Computed values

Crystal & Symmetry & System & Theory & Remark & Formation energy [eV] \\
\hline
Al$_3$B$_5$N$_5$P$_3$ & Cm & V$_{\mathrm{B}}$[0] center (site 1 of 5), 32-atom supercell, referenced to the pure elements & rVV10 & doubtful: the cell, or its vacuum, may be too small for this result & 3.68 \\
Ga$_5$In$_3$Se$_4$S$_4$ & P1 & O$_{\mathrm{i}}$[0] center, 32-atom supercell, referenced to the pure elements & rVV10 & - & -1.71 \\
Pb$_2$Mg$_2$Se$_3$Te & P1 & V$_{\mathrm{Pb}}$[0] center (next to 4 Se and 2 Te), 32-atom supercell, referenced to the pure elements & r²SCAN & - & 2.21 \\
Zn$_3$Hg$_2$Se$_5$ & Cm & Zn$_{\mathrm{Hg}}$[0] center, 30-atom supercell, referenced to the pure elements & LDA & doubtful: it includes the strain energy of another functional's geometry & -0.64 \\
AgPt$_5$Si & P4/mmm & V$_{\mathrm{Si}}$[0] center, 28-atom supercell, referenced to the pure elements & PBEsol & - & 3.85 \\
AlGaAs$_2$ & Pm & V$_{\mathrm{As}}$[0] center (site 6 of 6), 48-atom supercell, referenced to the pure elements & HSE06 & doubtful: it includes the strain energy of another functional's geometry & 4.07 \\
Rh$_4$TiCa$_2$As$_3$ & P-4m2 & Rh$_{\mathrm{i}}$[0] center, 30-atom supercell, referenced to the pure elements & r2SCAN+SOC & doubtful: it includes the strain energy of another functional's geometry & 1.41 \\
W$_4$VTiN$_6$ & Pm & C$_{\mathrm{i}}$[0] center, 24-atom supercell, referenced to the pure elements & LDA & doubtful: it includes the strain energy of another functional's geometry & 5.07 \\
Sn$_3$PbSe$_4$ & Cmmm & Pb$_{\mathrm{Sn}}$[0] center (site 1 of 2), 32-atom supercell, referenced to the pure elements & OFR2 & doubtful: it includes the strain energy of another functional's geometry & -0.45 \\
CuMoTi$_2$ & Fm-3m & V$_{\mathrm{Ti}}$[0] center, 32-atom supercell, referenced to the pure elements & N12 & doubtful: it includes the strain energy of another functional's geometry & 3.15 \\
Mg3MoO6 & R3 & neutral Mg-on-Mo antisite, 70-atom cell, from the pure elements & r²SCAN & - & 8.28 \\
AgCa$_2$ & I4/mcm & V$_{\mathrm{Ca}}$[0] center, 24-atom cell, Ag-rich growth conditions & PBEsol & - & 1.08 \\